DFT results

TaNb3Co2Ni2 [I4mm], superlattice with 1/1 periodicity
functional: r²SCAN+rVV10
heat of formation: -0.04 eV atom⁻¹

Pd2Te [P63/mmc]
functional: optPBE-vdW
mean density of states in a window of roughly ±0.4 eV centred on EF: 0.563 states/eV per atom